Simulation summary

* Mg-Ta codoped zincblende AlN with 25% and 12.5% of the cations replaced, respectively, zero pressure, one Al30Mg12Ta6N48 SQS: r2SCAN (remark: not checked against measurements) ΔE relative to wurtzite 91.5 meV per formula unit
* clean (110) surface of tungsten, C atom (bonded to H, N and C, and to 2 W of the surface) of intact adsorbed pyridine, surface coverage 0.88 nm⁻²: r2SCAN+rVV10 C–H bond length 1.12 angstrom, C–N bond length 1.41 angstrom, bond distance R(C–C) 1.46 angstrom, smallest r(C–W) to a substrate atom 2.42 angstrom, d_max(C–W) to the surface 2.55 angstrom, height along the surface normal, measured from the adsorbate-free slab's topmost heavy atom 1.9 angstrom
* splitting of surface-bound Al(CH3CH(CH2)CH3)Br into adsorbed Al(CH3CH(CH2)CH3) and one bromine adatom on an Al3Ti(110) slab terminated by aluminum: optB88-vdW//rev-vdW-DF2 (remark: the same calculation in rev-vdW-DF2 missed its lab check; the top lies below the separated reactants or products) forward activation barrier from the adsorbed reactant 0.14 eV
* the aqueous cleavage of the Si-O bond of Si(CH3)2(OH)-OSiH3 (a cluster model of a low-k organosilicate) by H3PO4, 3 further explicit waters, etchant at 1 mol/L, direct path with no adduct: PBE0-D3(BJ)/SMD//B3LYP-D4 (remark: this method missed its lab check) activation free energy at 25 °C (largest rise from the reactants or any earlier minimum) 93.4 kJ mol⁻¹, log10 k (Eyring, per bond, k in s⁻¹, 25 °C, 1 M etchant) -3.6